Calculations on an O vacancy (charge +1; spin moment 1 μB; 1.8 Å into the amorphous ZrO2 from the interface; nearest its centre are O at 2.0 Å, Zr at 2.2 Å and O at 2.3 Å) in a stack of amorphous ZrO2 film on amorphous Al2O3 with PBEsol on HSE06 geometries (remark: atoms' shifts narrowly missed their lab check; one small model of the interface) yield a defect-induced Zr 3d core-level binding-energy shift without final-state effects, for an individual atom 2.5 Å from the defect centre of 0.24 eV, a defect-induced O 1s core-level binding-energy shift without final-state effects, for an individual atom 2.7 Å from the defect centre of 0.19 eV, a defect-induced Zr 3d core-level binding-energy shift without final-state effects, for an individual atom 2.8 Å from the defect centre of -0.02 eV, a defect-induced chemical shift of the oxygen 1s binding energy (initial state, one atom, lower-valued of 2 environments at 3.0 Å from the defect centre) of 0.32 eV, a defect-induced initial-state O 1s binding-energy shift for one atom 3.0 Å from the defect center (higher-valued of 2 site types at that distance) of 0.53 eV and a defect-induced O 1s core-level binding-energy shift without final-state effects, for an individual atom 3.1 Å from the defect centre of 0.11 eV.